First-principles data

PBEsol+SOC gives the point defect Cr(Mo) in α-MoB2 (substitution level 1/8) a near-Fermi-level density of states (DOS, window half-width ≈ 0.4 eV) of 0.526 states/eV per atom, a maximum atom-resolved spin moment of 1.626 μ_B and a highest atom-resolved orbital moment m_L in absolute value of 0.003 μ_B.

hybrid DFT (HSE06) predicts that a NiZrSi(001) slab (space group P4/nmm, no. 129) (19.0 Å thick layer) has a WF of 3.11 eV.

DFT (PBEsol) gives the (101) surface of TaPd (space group P4/mmm) (11.5 Å film) a calculated VBM–CBM gap of 0.00 eV.

PET-MAD-S 1.6 (machine-learned potential) gives Al2ZnBa (space group R-3m, no. 166) a bulk modulus K of 42 GPa.